{"compound": "rhombohedral AgCu₂Al₄", "space_group": "R-3m", "system": "under 2 GPa", "method": "EAM (force field)", "volume [Å³/atom]": 15.2}
{"compound": "orthorhombic MnCoNi₄", "space_group": "Pmmm", "method": "MEAM (force field)", "volume [Å³/atom]": 11.2}
{"compound": "tetragonal MnNi₆In", "space_group": "P4/mmm", "method": "SevenNet-l3i5 (machine-learned potential)", "B0 [GPa]": 154}
{"compound": "orthorhombic Ga₄PAsSb₂", "space_group": "Amm2", "system": "under 1 GPa", "method": "WC", "remark": "doubtful: the gap is so narrow that the bands may be crossed or inverted", "computed band gap Eg [eV]": 0.03}
{"compound": "tetragonal Ba₂AgHg₄Sb₃", "space_group": "P-4m2", "method": "PBEsol", "E_form [eV atom⁻¹]": -0.41}
{"compound": "hexagonal SrCoCu₄", "space_group": "P-6m2", "method": "PBEsol", "E_form [eV atom⁻¹]": 0.08}
{"compound": "orthorhombic AgZn₅", "space_group": "Cmmm", "system": "(001) in-plane biaxial strain of -2.4%", "method": "N12", "average DOS within approximately ±0.2 eV of the Fermi level [states/eV per atom]": 0.302}
{"compound": "monoclinic FePt₃Ni₈", "space_group": "P2/m", "method": "PBEsol+DMFT", "maximum long-time d-shell magnetic moment in the paramagnetic phase [Bohr magnetons]": 2.644, "maximum instantaneous local moment of a d shell [Bohr magnetons]": 2.854}
{"compound": "monoclinic Nb₂Pt₂S₇Te", "space_group": "Pm", "method": "HSE06+D3(BJ)", "E_form [eV atom⁻¹]": -0.72}
{"compound": "SnGe3C", "space_group": "Imm2", "method": "PBEsol", "E_form [eV atom⁻¹]": 0.35}
{"compound": "cubic Ni₃AuN", "space_group": "Pm-3m", "method": "MGGAC", "average DOS within approximately ±0.4 eV of the Fermi level [states/eV per atom]": 1.127}
{"compound": "OF2", "space_group": "Pnma", "system": "at 4 GPa", "method": "r2SCAN+D3(BJ)", "remark": "doubtful", "longest O bond length in the first coordination shell [Å]": 1.415}